Calculated properties

* bare Ge(100) in the p(2×2) buckled-dimer reconstruction, surface Ge atom (bonded to 3 Ge, and to C of the adsorbate; 0.5 Å below the adsorbate-free surface's top heavy atom) beside intact adsorbed acetone, coverage = 0.78/nm2: r2SCAN+rVV10 shortest Ge–Ge bond length 2.44 Å, longest Ge–Ge bond 2.45 Å, substrate–adsorbate bond distance d(Ge–C) 2.09 Å